Calculations on ScPt₇ (space group #139) with r2SCAN meta-GGA yield a magnetic moment per atom of 0.00 μ_B/atom.
Calculations on Cd₅(SH)S₄Cl (space group #31) with r2SCAN+rVV10 yield a ρ of 4.39 g/cc, a formation energy ΔE_cp relative to the most competing phases of 25 meV/atom and an E_coh of 2.91 eV per atom.
With r2SCAN meta-GGA, we obtain for the In₂P₃N₇ (102) surface (space group #113) a surface energy of 1.48 J/m^2.
With r2SCAN meta-GGA, we obtain for BaSrCa₅Bi₂SiO₆ (space group #42) an average volume per atom of 20.8 Å³ per atom.
Calculations on CdSiP₂ (cadmium silicon phosphide) (space group #33) with r2SCAN+rVV10 yield a ρ of 3.98 g/cc, a formation energy ΔE_cp relative to the most competing phases of -118 meV/atom and an E_coh of 3.59 eV per atom. In experiments on CdSiP2 (chalcopyrite, I-42d), the density is 4 g/cm³.
With HSE06 hybrid DFT, we obtain for beta-magnesium chloride a computed E_g of 6.95 eV. In the lab, MgCl2 (R-3m) shows a band gap of 9.2 eV.
With r2SCAN meta-GGA, we obtain for the (100) surface plane of BaNb₂O₆ (barium metaniobate) (space group #75) a surface energy of 1.18 J/m^2.
Calculations on NbNi₂Pd (space group #11) with r2SCAN meta-GGA yield a B_0 of 223 GPa.
Calculations on Ba₃HfO₅ (space group #129) with r2SCAN meta-GGA yield a magnetic moment per atom of 0.00 μ_B/atom.
With the study of adsorption in BEEF-vdW (on RPBE's structures), we obtain for the Ti₃NbGaGe₇ (130) surface (space group #5) (slab: large) a standard deviation of the hydrogen adsorption energy over the BEEF-vdW ensemble of 0.05 eV, a standard deviation of the nitrogen adsorption energy over the BEEF-vdW ensemble of 0.23 eV and a BEEF-vdW error estimate for the adsorption energy of hydrogen relative to that of nitrogen of 0.23 eV.
With HSE06, as a correction to r2SCAN+rVV10, we obtain for the BiGaF₈ (001) surface (space group #2) an IP_HSE06 of 12.30 eV and an E_vac − E_CBM (HSE06, most stable face) of 7.23 eV.
With DFT (PBEsol), we obtain for MgAuIn (space group #216) a modulus of rigidity (G) of 22 GPa and a Young modulus of 60 GPa.